Calculations on an O vacancy holding one H (charge 0; as H on metal; the missing O was bonded to 2 In, 1 Ga and 1 Zn; nearest metals In at 2.1 Å, Zn at 2.2 Å, In at 2.3 Å, Ga at 3.2 Å and Ga at 3.4 Å) in a-InGaZnO₄ (cooling rate 270 K/ps) with hybrid DFT (HSE06) (remark: not checked against measurements; a learned potential made the glass; it may ionize in a larger cell) yield an energy relative to the mean of the two neighbouring charge states (positive if this form is never stable) of 0.98 eV.